Task: estimate the PBEsol on HSE06 geometries result for Ag_{Si} in zincblende SiC (3C polytype, charge -2, spin 1/2, about C3v symmetry, nucleus: Si with 4 C at 1.82 to 1.90 Å, 4.97 Å from the atom with the most spin, mean of 3 alike) (remark: a mean over unlike nuclei or directions; the isotropic part lacks core polarization).
Answer: isotropic ²⁹Si hyperfine parameter A_iso -2.88 MHz and A_dip(²⁹Si) (A∥ = A_iso + 2A_dip) -0.75 MHz

Q: What does DD-PBE0 on HSE06 geometries give for a nearest-neighbor Bi_{Si}–V_{Si} pair in diamond cubic Si [No. 227] (charge 0, spin 1/2, about Cs symmetry, nucleus: Si with 3 Si at 2.34 to 2.35 Å and 1 Bi at 2.71 Å, 4.52 Å from the atom with the most spin, mean of 2 alike) (remark: the ground state is unsure; may be spin-contaminated; the isotropic part lacks core polarization)?
A: The isotropic ²⁹Si hyperfine parameter A_iso is -34.6 MHz and the A_dip(²⁹Si) (A∥ = A_iso + 2A_dip) is -9.52 MHz.